Task: estimate the MACE-MPA-0 (machine-learned potential) result for Al3InP2Sb2 (space group Cmm2, no. 35).
Answer: softest optical mode frequency at q = 0 (negative if unstable) 66.24 cm⁻¹

Q: What does PET-MAD-S 1.6+D3(BJ) (machine-learned potential) give for C9H6FeO8 (space group P-1, no. 2) (P = 0.5 GPa)?
A: The softest optical mode frequency at q = 0 (negative if unstable) is 43.19 cm⁻¹.

Q: What does EAM (force field) give for Ag2AuPt (space group R-3m, no. 166)?
A: The softest optical mode frequency at q = 0 (negative if unstable) is 38.01 cm⁻¹.

Q: What does CHGNet 0.3.0 (machine-learned potential) give for NiVF6 (space group R-3) (remark: not the ground state)?
A: The softest optical mode frequency at q = 0 (negative if unstable) is 74.03 cm⁻¹.

Task: estimate the GGA-PBEsol result for CaMgPd2Si2 (space group P-3m1).
Answer: softest optical mode frequency at q = 0 (negative if unstable) 83.91 cm⁻¹

Task: estimate the GGA-PBEsol result for AlHf2 (space group Cmcm, no. 63).
Answer: softest optical mode frequency at q = 0 (negative if unstable) 67.54 cm⁻¹

Q: What does PET-OMat-S (machine-learned potential) give for Al2CuNi2Pt (space group Amm2, no. 38)?
A: The softest optical mode frequency at q = 0 (negative if unstable) is 110.6 cm⁻¹.

Q: What does PET-OMat-S (machine-learned potential) give for Ni4Si3Sr2 (space group I-4m2, no. 119)?
A: The softest optical mode frequency at q = 0 (negative if unstable) is 80.56 cm⁻¹.

Q: What does GGA-PBEsol give for Al3As2In3Sb4 (space group P3m1, no. 156)?
A: The softest optical mode frequency at q = 0 (negative if unstable) is 24.84 cm⁻¹.

Q: What does SevenNet-l3i5 (machine-learned potential) give for Al4CuNb5 (space group P4/mmm, no. 123)?
A: The softest optical mode frequency at q = 0 (negative if unstable) is 52.57 cm⁻¹.

Q: What does GGA-PBEsol give for AgNiY (space group Pmma, no. 51)?
A: The softest optical mode frequency at q = 0 (negative if unstable) is 33.67 cm⁻¹.

Task: estimate the HSE result for H6InLa (space group R-3m, no. 166).
Answer: softest optical mode frequency at q = 0 (negative if unstable) -351.7 cm⁻¹